## RuPt<sub>2</sub>AuAl<sub>2</sub> [No. 115], in the unit cell of RuPt<sub>2</sub>CuAl<sub>2</sub>
hybrid DFT (HSE06) results
density of states within about 0.2 eV of the Fermi level: 0.372 states/eV per atom

## Sr<sub>2</sub>AgHg [No. 38]
rev-vdW-DF2 results
density of states within about 0.2 eV of the Fermi level: 0.655 states/eV per atom
mean Fermi velocity: 4.335 10⁵ m/s
shear modulus (Hill average): 11.69 GPa
Young's modulus (Hill average): 30.94 GPa
Poisson's ratio (Hill average): 0.323
longitudinal speed of sound in a polycrystal: 2.694 km/s

## Zr<sub>3</sub>TaC<sub>2</sub>N<sub>2</sub> [No. 166]
WC results
density of states within about 0.2 eV of the Fermi level: 0.308 states/eV per atom

## TiPd<sub>2</sub>Zn [No. 123]
TM results
density of states within about 0.2 eV of the Fermi level: 0.900 states/eV per atom
mean Fermi velocity: 2.710 10⁵ m/s

## Mg3Ir2RhSn3 [P-62m]
SG4 results
density of states within about 0.2 eV of the Fermi level: 0.465 states/eV per atom

## Mg<sub>2</sub>CdN<sub>2</sub> [No. 139]
r²SCAN-L results
density of states within about 0.2 eV of the Fermi level: 0.219 states/eV per atom

## Pb<sub>2</sub>MgSn<sub>2</sub>S<sub>5</sub> [No. 166], in the unit cell of Pb<sub>2</sub>CdSn<sub>2</sub>S<sub>5</sub>
DFT-LDA results
density of states within about 0.2 eV of the Fermi level: 0.018 states/eV per atom

## Sn<sub>3</sub>S<sub>4</sub>Te<sub>2</sub> [No. 164]
hybrid DFT (HSE06) results
density of states within about 0.2 eV of the Fermi level: 0.244 states/eV per atom

## VTi<sub>2</sub>SiC<sub>4</sub> [No. 156]
DFT-LDA results
density of states within about 0.2 eV of the Fermi level: 0.465 states/eV per atom

## Pt<sub>2</sub>InSn [No. 123]
LAK results
density of states within about 0.2 eV of the Fermi level: 0.318 states/eV per atom
mean Fermi velocity: 8.985 10⁵ m/s

## famatinite (Cu<sub>3</sub>SbS<sub>4</sub>), under uniaxial strain of -2% in the [100] direction
rev-vdW-DF2 results
density of states within about 0.2 eV of the Fermi level: 0.193 states/eV per atom

## LaCr<sub>2</sub>Si<sub>2</sub>C [No. 123], under uniaxial strain of +0.5% in the [001] direction
DFT (PBEsol) results
density of states within about 0.2 eV of the Fermi level: 0.720 states/eV per atom
energy relative to the unstrained cell: 0.292 meV/atom
uniaxial stress, positive in tension: 1.285 GPa

## HfPt<sub>4</sub> [No. 87]
MS0 results
density of states within about 0.2 eV of the Fermi level: 1.026 states/eV per atom

## TiNb<sub>2</sub>Ga [No. 131]
DFT (PBEsol) results
density of states within about 0.2 eV of the Fermi level: 1.335 states/eV per atom

## NbHfS4 [P-6m2]
r²SCAN+rVV10 results
density of states within about 0.2 eV of the Fermi level: 0.535 states/eV per atom

## PdIn<sub>2</sub> [No. 140]
WC results
remark: doubtful
density of states within about 0.2 eV of the Fermi level: 0.368 states/eV per atom